DFT results

[DFT (r2SCAN)] NdPS in No. 62: Nd 5d orbital occupancy per atom = 1.9, P 3p orbital occupancy per atom = 3.5, S 3p orbital occupancy per atom = 4.7, barycentre of the filled part of the S 3p band referenced to the valence band edge E_v = -2.63 eV
[r2SCAN+rVV10] C14H14O2S in Pc: S 3p orbital occupancy per atom = 1.8, barycentre of the filled part of the S 3p band referenced to the valence band edge E_v = -6.70 eV
[r2SCAN+U] CeMo2SbO9 in C2/c: Sb 5s orbital occupancy per atom = 1.5, barycentre of the filled part of the Sb 5s band referenced to the valence band edge E_v = -7.93 eV, Sb 5p orbital occupancy per atom = 1.5, barycentre of the filled part of the Sb 5p band referenced to the valence band edge E_v = -5.41 eV, O 2p orbital occupancy per atom = 4.8, barycentre of the filled part of the O 2p band referenced to the valence band edge E_v = -4.81 eV
[DFT (r2SCAN)] Ca2ZnHfS5 in No. 36: Zn 3d orbital occupancy per atom = 10, barycentre of the filled part of the Zn 3d band referenced to the valence band edge E_v = -6.26 eV, Hf 5d orbital occupancy per atom = 2.6, S 3p orbital occupancy per atom = 5.1, barycentre of the filled part of the S 3p band referenced to the valence band edge E_v = -2.31 eV
[DFT (r2SCAN)] Li10Zn4O9 in No. 137: Zn 3d orbital occupancy per atom = 9.9, barycentre of the filled part of the Zn 3d band referenced to the valence band edge E_v = -4.45 eV, O 2p orbital occupancy per atom = 5.4, barycentre of the filled part of the O 2p band referenced to the valence band edge E_v = -1.93 eV
[DFT (r2SCAN)] La2NiB10 in No. 55: B 2p orbital occupancy per atom = 2.4, band center ε_2p − E_F of occupied B states = -4.79 eV
[DFT (r2SCAN)] PrNi2Sb2 in P4/nmm: Pr 5d orbital occupancy per atom = 2.4, band center ε_5d − E_F of occupied Pr states = -2.66 eV, Ni 3d orbital occupancy per atom = 9.0, band center ε_3d − E_F of occupied Ni states = -1.94 eV, Sb 5s orbital occupancy per atom = 1.6, band center ε_5s − E_F of occupied Sb states = -10.15 eV
[r2SCAN+U] In3V2F9 in No. 167: In 5s orbital occupancy per atom = 1.8, barycentre of the filled part of the In 5s band referenced to the valence band edge E_v = -1.62 eV, In 5p orbital occupancy per atom = 0.4, barycentre of the filled part of the In 5p band referenced to the valence band edge E_v = -4.13 eV, V 3d orbital occupancy per atom = 3.0, barycentre of the filled part of the V 3d band referenced to the valence band edge E_v = -2.39 eV
[r2SCAN+rVV10] CrV2Se4S2 in No. 156: S 3p orbital occupancy per atom = 4.4, band center ε_3p − E_F of occupied S states = -3.26 eV
[DFT (r2SCAN)] LaPdGa4 in No. 63: La 5d orbital occupancy per atom = 2.3, band center ε_5d − E_F of occupied La states = -2.75 eV, La 4f orbital occupancy per atom = 0.2, band center ε_4f − E_F of occupied La states = -1.54 eV, Pd 4d orbital occupancy per atom = 9.2, band center ε_4d − E_F of occupied Pd states = -3.97 eV
[r2SCAN+rVV10] KSr2YI8 in No. 10: K 3p orbital occupancy per atom = 6.0, barycentre of the filled part of the K 3p band referenced to the valence band edge E_v = -12.43 eV, Y 4d orbital occupancy per atom = 1.7, I 5p orbital occupancy per atom = 5.6, barycentre of the filled part of the I 5p band referenced to the valence band edge E_v = -1.17 eV
[DFT (r2SCAN)] Li3NpS4 in P2/c: Np 6d orbital occupancy per atom = 2.7, Np 5f orbital occupancy per atom = 3.9, barycentre of the filled part of the Np 5f band referenced to the valence band edge E_v = -1.25 eV, S 3p orbital occupancy per atom = 4.7, barycentre of the filled part of the S 3p band referenced to the valence band edge E_v = -2.16 eV
[r2SCAN+rVV10] Na2GaPaS5 in No. 36: Ga 4s orbital occupancy per atom = 1.0, barycentre of the filled part of the Ga 4s band referenced to the valence band edge E_v = -7.48 eV, Ga 4p orbital occupancy per atom = 1.7, Pa 6d orbital occupancy per atom = 2.7, Pa 5f orbital occupancy per atom = 1.6, barycentre of the filled part of the Pa 5f band referenced to the valence band edge E_v = -1.64 eV
[DFT (r2SCAN)] TaNbGaC in P-3m1: Ta 5d orbital occupancy per atom = 3.9, band center ε_5d − E_F of occupied Ta states = -3.67 eV, Nb 4d orbital occupancy per atom = 4.1, band center ε_4d − E_F of occupied Nb states = -3.33 eV, Ga 4s orbital occupancy per atom = 1.1, band center ε_4s − E_F of occupied Ga states = -6.72 eV
[DFT (r2SCAN)] Mg6In5Bi in No. 71: Bi 6p orbital occupancy per atom = 3.9, band center ε_6p − E_F of occupied Bi states = -3.26 eV
[DFT (r2SCAN)] KTl2GaF6 in No. 225: Ga 4s orbital occupancy per atom = 0.4, barycentre of the filled part of the Ga 4s band referenced to the valence band edge E_v = -5.02 eV, Ga 4p orbital occupancy per atom = 0.6, barycentre of the filled part of the Ga 4p band referenced to the valence band edge E_v = -3.35 eV, F 2p orbital occupancy per atom = 5.7, barycentre of the filled part of the F 2p band referenced to the valence band edge E_v = -1.83 eV
[DFT (r2SCAN)] ScZnSi in No. 194: Sc 3d orbital occupancy per atom = 2.2, band center ε_3d − E_F of occupied Sc states = -2.18 eV, Zn 3d orbital occupancy per atom = 9.9, band center ε_3d − E_F of occupied Zn states = -8.17 eV, Si 3p orbital occupancy per atom = 3.7, band center ε_3p − E_F of occupied Si states = -3.43 eV
[r2SCAN+rVV10] C12H10CdN2O4 in No. 98: N 2p orbital occupancy per atom = 3.6, barycentre of the filled part of the N 2p band referenced to the valence band edge E_v = -4.35 eV, H 1s orbital occupancy per atom = 0.7, barycentre of the filled part of the H 1s band referenced to the valence band edge E_v = -5.90 eV, Cd 4d orbital occupancy per atom = 10, barycentre of the filled part of the Cd 4d band referenced to the valence band edge E_v = -5.99 eV
[r2SCAN+rVV10] C13H13F3N2O4S in No. 2: C 2p orbital occupancy per atom = 2.7, barycentre of the filled part of the C 2p band referenced to the valence band edge E_v = -4.62 eV, H 1s orbital occupancy per atom = 0.7, barycentre of the filled part of the H 1s band referenced to the valence band edge E_v = -5.09 eV, O 2p orbital occupancy per atom = 4.8, barycentre of the filled part of the O 2p band referenced to the valence band edge E_v = -2.65 eV
[DFT (r2SCAN)] ZrNi2Zn in No. 225: Zr 4d orbital occupancy per atom = 3.4, band center ε_4d − E_F of occupied Zr states = -2.71 eV, Ni 3d orbital occupancy per atom = 8.9, band center ε_3d − E_F of occupied Ni states = -2.07 eV, Zn 3d orbital occupancy per atom = 9.9, band center ε_3d − E_F of occupied Zn states = -7.17 eV
[DFT (r2SCAN)] Ir2VGa in I4/mmm: Ga 4p orbital occupancy per atom = 2.5, band center ε_4p − E_F of occupied Ga states = -4.61 eV
[DFT (r2SCAN)] GdBe13 in No. 226: Gd 5d orbital occupancy per atom = 2.1, band center ε_5d − E_F of occupied Gd states = -2.50 eV, Gd 4f orbital occupancy per atom = 7.0, band center ε_4f − E_F of occupied Gd states = -4.68 eV
[r2SCAN+rVV10] RbCaCdCl5 in No. 15: Rb 4p orbital occupancy per atom = 6.0, barycentre of the filled part of the Rb 4p band referenced to the valence band edge E_v = -8.18 eV, Cd 4d orbital occupancy per atom = 10, barycentre of the filled part of the Cd 4d band referenced to the valence band edge E_v = -6.37 eV, Cl 3p orbital occupancy per atom = 5.7, barycentre of the filled part of the Cl 3p band referenced to the valence band edge E_v = -0.96 eV
[DFT (r2SCAN)] Mg2Pd5Pt in No. 55: Pd 4d orbital occupancy per atom = 9.4, band center ε_4d − E_F of occupied Pd states = -2.66 eV, Pt 5d orbital occupancy per atom = 9.2, band center ε_5d − E_F of occupied Pt states = -2.94 eV
[DFT (r2SCAN)] Sr2Pd4InSi3 in No. 115: Pd 4d orbital occupancy per atom = 9.3, band center ε_4d − E_F of occupied Pd states = -3.65 eV, In 5s orbital occupancy per atom = 1.3, band center ε_5s − E_F of occupied In states = -5.78 eV, In 5p orbital occupancy per atom = 2.2, band center ε_5p − E_F of occupied In states = -3.12 eV
[DFT (r2SCAN)] Ni4CBi2 in No. 139: Ni 3d orbital occupancy per atom = 8.8, band center ε_3d − E_F of occupied Ni states = -2.03 eV, C 2p orbital occupancy per atom = 3.5, band center ε_2p − E_F of occupied C states = -5.94 eV, Bi 6s orbital occupancy per atom = 1.9, band center ε_6s − E_F of occupied Bi states = -11.28 eV
[r2SCAN+rVV10] C18H13BrS in No. 2: C 2p orbital occupancy per atom = 3.1, H 1s orbital occupancy per atom = 0.7, barycentre of the filled part of the H 1s band referenced to the valence band edge E_v = -6.02 eV, S 3p orbital occupancy per atom = 4.1, barycentre of the filled part of the S 3p band referenced to the valence band edge E_v = -3.18 eV, Br 4p orbital occupancy per atom = 5.1
[DFT (r2SCAN)] MgPt9Al2 in No. 123: Pt 5d orbital occupancy per atom = 9.0, band center ε_5d − E_F of occupied Pt states = -3.51 eV, Al 3p orbital occupancy per atom = 2.1, band center ε_3p − E_F of occupied Al states = -5.05 eV
[DFT (r2SCAN)] Mg2In8Ga in No. 123: Ga 4p orbital occupancy per atom = 2.0, band center ε_4p − E_F of occupied Ga states = -3.65 eV
[DFT (r2SCAN)] MgF2 in No. 74: F 2p orbital occupancy per atom = 5.9, barycentre of the filled part of the F 2p band referenced to the valence band edge E_v = -1.15 eV
[DFT (r2SCAN)] Tl2CrHf2S6 in No. 12: Tl 6s orbital occupancy per atom = 1.9, barycentre of the filled part of the Tl 6s band referenced to the valence band edge E_v = -5.85 eV, Tl 6p orbital occupancy per atom = 0.9, Cr 3d orbital occupancy per atom = 4.7, barycentre of the filled part of the Cr 3d band referenced to the valence band edge E_v = -2.41 eV, Hf 5d orbital occupancy per atom = 2.6
[DFT (r2SCAN)] ScRh3Ge2 in No. 194: Ge 4p orbital occupancy per atom = 2.8, band center ε_4p − E_F of occupied Ge states = -4.03 eV